First-principles data

| Crystal | Space group | Case | Functional | Remark | Result |
|---|---|---|---|---|---|
| rutile-type PdF<sub>2</sub> | P4<sub>2</sub>/mnm | relaxed from the rutile structure | DFT (LDA) | - | D(E) averaged from about 0.2 eV below to about 0.2 eV above E<sub>F</sub> 0.774 states/eV per atom |
| CoPtCu<sub>5</sub> | R3m | +1.2% (0001) biaxial strain | DFT-PBEsol | - | D(E) averaged from about 0.2 eV below to about 0.2 eV above E<sub>F</sub> 0.540 states/eV per atom; spin polarization near the Fermi level -36.73 %; maximum spin magnetic moment on a single atom 1.626 μB; half-trace of the in-plane stress tensor (compression negative) 4.400 GPa |
| Sr2FeMoO6 | P4/mmm | - | TPSS | doubtful | D(E) averaged from about 0.2 eV below to about 0.2 eV above E<sub>F</sub> 0.251 states/eV per atom; spin polarization near the Fermi level -55.86 %; maximum spin magnetic moment on a single atom 3.516 μB |
| Sc4Ti2N | I4/mmm | - | DFT (r2SCAN) | - | D(E) averaged from about 0.2 eV below to about 0.2 eV above E<sub>F</sub> 0.740 states/eV per atom; spin polarization near the Fermi level -44.13 %; maximum spin magnetic moment on a single atom 1.517 μB |
| Ru2NiAl | Fm-3m | +0.5% biaxial strain in the (001) plane | DFT (r2SCAN) | - | D(E) averaged from about 0.2 eV below to about 0.2 eV above E<sub>F</sub> 1.098 states/eV per atom; Fermi velocity averaged over the Fermi surface 2.794 10⁵ m/s; strain energy 0.484 meV per atom; half-trace of the in-plane stress tensor (compression negative) 1.306 GPa |
| MnPtCu2 | P4/mmm | - | DFT (LDA) | - | D(E) averaged from about 0.2 eV below to about 0.2 eV above E<sub>F</sub> 0.449 states/eV per atom; Fermi velocity averaged over the Fermi surface 4.257 10⁵ m/s; spin polarization near the Fermi level -31.06 %; maximum spin magnetic moment on a single atom 3.716 μB; magnetocrystalline anisotropy per atom (positive favours an easy axis over an easy plane) -0.327 meV per atom; uniaxial magnetocrystalline anisotropy constant K<sub>u</sub> (positive for easy axis) -4.203 MJ/m³ |
| TaTi<sub>2</sub>S<sub>2</sub>Se<sub>4</sub> | Cm | - | r2SCAN+D3(BJ) | - | D(E) averaged from about 0.2 eV below to about 0.2 eV above E<sub>F</sub> 0.424 states/eV per atom; G<sub>H</sub> 29.42 GPa; Hill Young's modulus E<sub>H</sub> 71.14 GPa; ν (Hill average) 0.209 |
| Co<sub>4</sub>Ga<sub>3</sub>Pb | R-3m | - | DFT-PBEsol | - | D(E) averaged from about 0.2 eV below to about 0.2 eV above E<sub>F</sub> 0.676 states/eV per atom; G<sub>H</sub> 46.57 GPa; Hill Young's modulus E<sub>H</sub> 125.9 GPa; C<sub>11</sub> 275.3 GPa; C<sub>12</sub> 119.8 GPa; C<sub>13</sub> 107.2 GPa |
| V<sub>6</sub>MoFe | P4/mmm | +0.8% (001) biaxial strain | v2-sregTM | - | D(E) averaged from about 0.2 eV below to about 0.2 eV above E<sub>F</sub> 1.035 states/eV per atom |
| Co<sub>5</sub>Mn<sub>2</sub> | C2/m | in the Co<sub>5</sub>Pd<sub>2</sub> lattice | DFT-PBEsol | - | D(E) averaged from about 0.2 eV below to about 0.2 eV above E<sub>F</sub> 1.833 states/eV per atom; spin polarization near the Fermi level -0.44 % |
| NiCu2In3 | P3m1 | on the lattice of NiAg2In3 | DFT-PBEsol | - | D(E) averaged from about 0.2 eV below to about 0.2 eV above E<sub>F</sub> 0.468 states/eV per atom |
| Ru<sub>2</sub>Co<sub>3</sub>Ga | Cmmm | - | r2SCAN-L | - | D(E) averaged from about 0.2 eV below to about 0.2 eV above E<sub>F</sub> 0.894 states/eV per atom; spin polarization near the Fermi level -2.03 %; maximum spin magnetic moment on a single atom 1.020 μB |
| WNiP | P-62m | - | AM05 | - | D(E) averaged from about 0.2 eV below to about 0.2 eV above E<sub>F</sub> 0.698 states/eV per atom |
| Mn<sub>3</sub>Fe<sub>3</sub>PtNi | P4mm | - | N12 | doubtful | D(E) averaged from about 0.2 eV below to about 0.2 eV above E<sub>F</sub> 1.198 states/eV per atom; spin polarization near the Fermi level -3.52 %; maximum spin magnetic moment on a single atom 1.980 μB |
| SmIr<sub>3</sub>B | Pm-3m | - | DFT (r2SCAN) | - | D(E) averaged from about 0.2 eV below to about 0.2 eV above E<sub>F</sub> 1.670 states/eV per atom; spin polarization near the Fermi level 69.22 %; G<sub>H</sub> 97.40 GPa; Hill Young's modulus E<sub>H</sub> 254.8 GPa; C<sub>11</sub> 415.3 GPa; C<sub>12</sub> 124.6 GPa |
| Mn<sub>4</sub>GaC<sub>2</sub>As | P-6m2 | - | DFT (LDA) | - | D(E) averaged from about 0.2 eV below to about 0.2 eV above E<sub>F</sub> 0.792 states/eV per atom; spin polarization near the Fermi level -2.13 %; maximum spin magnetic moment on a single atom 1.368 μB |
| Ag4Mg5Tl | P4/mmm | on the lattice of Ag4Mg5Al | DFT-PBEsol | - | D(E) averaged from about 0.2 eV below to about 0.2 eV above E<sub>F</sub> 0.278 states/eV per atom |
| CdGe<sub>2</sub>ZnO<sub>4</sub> | Cmmm | - | DFT (r2SCAN) | - | D(E) averaged from about 0.2 eV below to about 0.2 eV above E<sub>F</sub> 0.050 states/eV per atom |
| CaAgZnSi<sub>2</sub> | I-4m2 | - | hybrid DFT (HSE06) | - | D(E) averaged from about 0.2 eV below to about 0.2 eV above E<sub>F</sub> 0.152 states/eV per atom; G<sub>H</sub> 49.67 GPa; Hill Young's modulus E<sub>H</sub> 122.8 GPa; C<sub>11</sub> 138.8 GPa; C<sub>12</sub> 37.00 GPa; C<sub>13</sub> 48.39 GPa |
| Rh<sub>4</sub>AgCu | Amm2 | - | SOGGA | - | D(E) averaged from about 0.2 eV below to about 0.2 eV above E<sub>F</sub> 1.727 states/eV per atom |
| Au<sub>2</sub>GaPb<sub>2</sub> | Cmc2<sub>1</sub> | - | v2-sregTM | - | D(E) averaged from about 0.2 eV below to about 0.2 eV above E<sub>F</sub> 0.309 states/eV per atom |
| Ni<sub>3</sub>Fe | I4/mmm | in the Ni<sub>3</sub>Al lattice | MS1 | doubtful: the average over energy may be far from the value at the Fermi level itself, and can even change the other way | D(E) averaged from about 0.2 eV below to about 0.2 eV above E<sub>F</sub> 0.721 states/eV per atom |
| Co<sub>2</sub>Pd<sub>2</sub>Ni<sub>3</sub> | Imm2 | - | DFT-PBEsol | - | D(E) averaged from about 0.2 eV below to about 0.2 eV above E<sub>F</sub> 1.104 states/eV per atom; spin polarization near the Fermi level -73.74 %; maximum spin magnetic moment on a single atom 1.885 μB |
| ZrTaSTe<sub>3</sub> | P3m1 | -1.5% (0001) biaxial strain | r2SCAN+D3(BJ) | - | D(E) averaged from about 0.2 eV below to about 0.2 eV above E<sub>F</sub> 0.601 states/eV per atom; half-trace of the in-plane stress tensor (compression negative) -1.598 GPa |
| ScPdCu3Ni | R3m | +1% biaxial strain in the (0001) plane | DFT (LDA) | - | D(E) averaged from about 0.2 eV below to about 0.2 eV above E<sub>F</sub> 0.441 states/eV per atom |
| MgCoMn2B | P4/mmm | - | DFT-PBEsol | - | D(E) averaged from about 0.2 eV below to about 0.2 eV above E<sub>F</sub> 0.505 states/eV per atom; spin polarization near the Fermi level -75.85 %; maximum spin magnetic moment on a single atom 2.446 μB |
| Zn<sub>2</sub>InP<sub>2</sub> | I4/mmm | - | HSEsol+SOC | - | D(E) averaged from about 0.2 eV below to about 0.2 eV above E<sub>F</sub> 0.331 states/eV per atom |
| TiTaRu2Ga4 | P4mm | on the lattice of TiTaRu2Al4 | hybrid DFT (HSE06) | - | D(E) averaged from about 0.2 eV below to about 0.2 eV above E<sub>F</sub> 0.411 states/eV per atom |
| Mn<sub>3</sub>Fe<sub>2</sub>Co<sub>2</sub> | Fmmm | +2.4% strain along the [001] axis, no transverse cell relaxation | DFT-PBEsol | - | D(E) averaged from about 0.2 eV below to about 0.2 eV above E<sub>F</sub> 1.571 states/eV per atom; spin polarization near the Fermi level 12.72 %; maximum spin magnetic moment on a single atom 2.313 μB; strain energy 7.554 meV per atom; uniaxial stress σ (positive in tension) 9.190 GPa |
| FeIr<sub>2</sub>Zn | P4/mmm | - | LDA (VWN) | not the ground state | D(E) averaged from about 0.2 eV below to about 0.2 eV above E<sub>F</sub> 0.882 states/eV per atom; Fermi velocity averaged over the Fermi surface 3.797 10⁵ m/s; spin polarization near the Fermi level 10.67 %; maximum spin magnetic moment on a single atom 1.292 μB |
| LaAg<sub>4</sub>Al<sub>3</sub> | R-3m | in the LaPd<sub>4</sub>Al<sub>3</sub> lattice | vdW-DF-C09 | - | D(E) averaged from about 0.2 eV below to about 0.2 eV above E<sub>F</sub> 0.381 states/eV per atom |
| ThSi2-type BaGe2 | I41/amd | - | DFT (LDA) | - | D(E) averaged from about 0.2 eV below to about 0.2 eV above E<sub>F</sub> 0.341 states/eV per atom |